Simulation summary

Zr2CN in P-6m2, hexagonal; PBE; density of states within about 0.2 eV of the Fermi level 0.228 states/eV per atom
fcc Sr; PBEsol; density 2.802 g/cm³; mean distance to the nearest neighbour 4.188 Å; lattice constant a 5.922 Å; mean distance from the Sr site to its 12 nearest neighbours 4.188 Å; vs experiment: density 2540 kg/m³, or 2.54 g/cm³ (293 K), a = 6.085 Å (α, fcc)
HfTaNbN3 in I4mm, tetragonal; PET-MAD-S 1.6 (machine-learned potential) (remark: without LO-TO splitting); highest zone-center phonon frequency 569 cm-1
LiIrAl2 in Fm-3m, cubic; LAK; density of states within about 0.2 eV of the Fermi level 0.369 states/eV per atom; mean Fermi velocity 8.176 10⁵ m/s